Calculated properties

| crystal | symmetry | case | observed | functional | remark | surface energy [J/m2] |
|---|---|---|---|---|---|---|
| trigonal Al2AsP(11-20) slab | #156 | 7.8-Å-thick slab | - | DFT (LDA) | - | 0.88 |
| tetragonal VMnC (vanadium manganese carbide) | #119 | (100) surface plane, 7.9-Å-thick slab | - | MACE-MPA-0 (machine-learned potential) | - | 2.02 |
| Ni2GeSi | P21 | (001) surface, 13.7 Å film | - | PET-OMat-S (machine-learned potential) | - | 0.68 |
| cubic Li3Cd intermetallic | #225 | (110) surface plane, 13.9-Å-thick slab | - | PET-OMat-S (machine-learned potential) | - | 0.54 |
| 4H-Ag | P63/mmc | (0001) surface, 7.1 Å film | Ag (Fm-3m): mean surface energy = 1.14 J/m² | EAM (force field) | - | 0.62 |
| orthorhombic CN3Ti8(100) slab | #65 | 7.0-Å-thick slab | - | DFT-r2SCAN | doubtful: it includes the strain energy of another functional's geometry | 2.58 |
| tetragonal CrCo2 intermetallic | #139 | (100) surface plane, 9.8-Å-thick slab | - | PET-OMat-S (machine-learned potential) | - | 2.80 |
| CsCl-type MoTa(110) slab | - | 18.1-Å-thick slab | - | PET-OMAD-S (machine-learned potential) | - | 2.89 |
| HfSnSe4 | I41/a | (001) surface, 3.4 Å film | - | DFT-PBEsol | - | 0.49 |
| greenockite (CdS) | - | (11-20) surface plane, 6.2-Å-thick slab | - | PBEsol+D3 | - | 0.66 |
| orthorhombic CoPt2Ni intermetallic | #47 | (110) surface plane, 6.4-Å-thick slab | - | DFT-PBEsol | - | 2.06 |
| orthorhombic CaCdZn intermetallic | #46 | (010) surface plane, 8.0-Å-thick slab | - | PET-OMAD-S (machine-learned potential) | - | 0.81 |
| monoclinic WIrO4 (tungsten iridium oxide) | #14 | (001) surface plane, 5.2-Å-thick slab | - | MACE-MPA-0 (machine-learned potential) | - | 0.99 |
| monoclinic PdAu4 intermetallic | #12 | (001) surface plane, 6.0-Å-thick slab | - | DFT-PBEsol | - | 1.27 |
| face-centered cubic Co(111) slab | - | 10.2-Å-thick slab | Co (Fm-3m): mean surface energy = 2.282 J/m² (high temperature, near melting point) | DFT-PBE | - | 2.10 |
| t-O2Zr(100) slab | - | 7.2-Å-thick slab | O2Zr (tetragonal, P42/nmc): mean surface energy = 0.9 J/m² (powder, nanostructure, surface enthalpy, nanocrystalline, area from XRD crystallite size, oxide melt solution calorimetry) | TPSS | doubtful: it includes the strain energy of another functional's geometry | 1.02 |